Computed values

Calculations on a freestanding (100)-oriented film of rocksalt MgO (Fm-3m, 8 cation layers thick) (2×2 supercell, 2 HCl adsorbed on each surface per 35 Å² cell) with r2SCAN+rVV10 (remark: not checked against measurements; sensitive to the arrangement of H) yield an effective coordination number in cation layer 7, counted from the surface with the higher vacuum level of 5.9 and an effective coordination number in cation layer 8, counted from the surface with the higher vacuum level of 5.3.